Simulation summary

Crystal  Space group  Case  Functional  Remark  Result
Sc3Pd2Ge4  C2/m  neutral scandium vacancy (V_Sc) (13-fold site), periodic cell with 27 atoms  DFT (r2SCAN)  -  average nearest-neighbor outward relaxation at the defect site -0.031 Å; maximum change in position of a host atom 0.123 Å
Ti5Ga2C3  R-3m  neutral gallium-on-carbon antisite defect (Ga_C) (site 2 of 2), periodic cell with 40 atoms  DFT (r2SCAN)  -  average nearest-neighbor outward relaxation at the defect site 0.198 Å; maximum change in position of a host atom 0.252 Å
InAl5As6  R3  neutral As vacancy (site 1 of 4), 24-atom cell  DFT (r2SCAN)  -  average nearest-neighbor outward relaxation at the defect site -0.186 Å; maximum change in position of a host atom 0.290 Å
Sr2HFCl2  P-4m2  neutral Sr vacancy, 24-atom cell  hybrid DFT (HSE06)  -  average nearest-neighbor outward relaxation at the defect site -0.257 Å; maximum change in position of a host atom 0.798 Å
Y2IrIn  P4/mmm  neutral iridium vacancy (V_Ir), periodic cell with 32 atoms  DFT (r2SCAN)  -  average nearest-neighbor outward relaxation at the defect site 0.006 Å; maximum change in position of a host atom 0.098 Å
TaIrRh  P6_3/mmc  neutral iridium vacancy (V_Ir), periodic cell with 36 atoms  DFT (r2SCAN)  -  average nearest-neighbor outward relaxation at the defect site -0.018 Å; maximum change in position of a host atom 0.174 Å
InBi (indium monobismuthide)  Cmce  neutral indium vacancy (V_In), periodic cell with 32 atoms  DFT-PBEsol  -  average nearest-neighbor outward relaxation at the defect site -0.088 Å; maximum change in position of a host atom 0.219 Å
PdTe (palladium monotelluride)  R-3m  neutral tellurium vacancy (V_Te), periodic cell with 28 atoms  r2SCAN+rVV10  -  average nearest-neighbor outward relaxation at the defect site -0.192 Å; maximum change in position of a host atom 0.760 Å
Mg4AgIn5  P4/mmm  neutral indium vacancy (V_In) (site 3 of 3), periodic cell with 40 atoms  DFT (r2SCAN)  -  average nearest-neighbor outward relaxation at the defect site -0.044 Å; maximum change in position of a host atom 0.079 Å
ordered Ta0.75Nb0.25Co3  Cmmm  neutral cobalt vacancy (V_Co) (site 4 of 4), periodic cell with 32 atoms  DFT-PBEsol  -  average nearest-neighbor outward relaxation at the defect site -0.008 Å; maximum change in position of a host atom 0.081 Å
Fe2Pt2PdNi3  P4mm  neutral iron vacancy (V_Fe) (next to 4 Ni, 4 Pd and 4 Pt), periodic cell with 32 atoms  DFT-PBEsol  -  average nearest-neighbor outward relaxation at the defect site 0.002 Å; maximum change in position of a host atom 0.033 Å
C2BiO3  C2/m  neutral oxygen vacancy (V_O) (5-fold site), periodic cell with 36 atoms  r2SCAN+D3(BJ)  doubtful: the result may have an error that comes from the set-up or the analysis  average nearest-neighbor outward relaxation at the defect site -0.019 Å